Calculated properties

With r2SCAN+rVV10, we obtain for a TbMg (100)/BeS (110) junction (remark: this method failed a lab check: work of separation) a separation work of 1.19 J m⁻². Calculations on Zr (0001)/Ca3SnO (110) with r2SCAN+rVV10 with HSE06 band edges (remark: this method failed a lab check: a barrier's change between two metals on one substrate) yield an electron Schottky barrier of 0.430 eV and a hole Schottky barrier of -0.189 eV.